We ran DFT (PBEsol) on GePb3C3Sn (space group Pm) (under biaxial strain of +2% in the (100) plane, other dimensions fixed) and found that its DOS near E_F (about ±0.2 eV) is 0.194 states/eV per atom and its average in-plane normal stress (+ tensile, − compressive) is 3.399 GPa.
We ran DFT-LDA on Gd2RuMnO6 (space group Fm-3m) (on the lattice of La2RuMnO6) (remark: doubtful) and found that its DOS near E_F (about ±0.2 eV) is 0.728 states/eV per atom and its spin polarisation of the electronic states near the Fermi level is -58.40 %.
When Hf4WC5 (space group R-3m) is calculated with LAK, the DOS near E_F (about ±0.2 eV) is 0.169 states/eV per atom.
We ran r2SCAN meta-GGA on KSnAsCl2 (space group P-6m2) and found that its DOS near E_F (about ±0.2 eV) is 0.741 states/eV per atom.
We ran DFT-LDA on GeBiSbTe4 (space group R3m) (ε_[1-100] = +1.6%, uniaxial) (remark: doubtful) and found that its DOS near E_F (about ±0.2 eV) is 0.246 states/eV per atom.
When WN (space group P63mc) (-3.6% biaxial strain in the (0001) plane, other dimensions held) is calculated with DFT (PBEsol), the DOS near E_F (about ±0.2 eV) is 0.592 states/eV per atom, the mean carrier speed at the Fermi energy is 4.456 10⁵ m/s, the energy difference ΔE with respect to the unstrained lattice is 67.01 meV atom⁻¹ and the average in-plane normal stress (+ tensile, − compressive) is -27.69 GPa.
When MoP (molybdenum phosphide) (space group Fm-3m) is calculated with DFT (PBEsol), the DOS near E_F (about ±0.2 eV) is 1.220 states/eV per atom and the relative energy E_rel vs. the WC-type polymorph is 692.1 meV atom⁻¹.
We ran DFT-LDA on FeSbTe4 (space group P2/m) (+3.6% shear, axes [010] and [001]) and found that its DOS near E_F (about ±0.2 eV) is 0.625 states/eV per atom.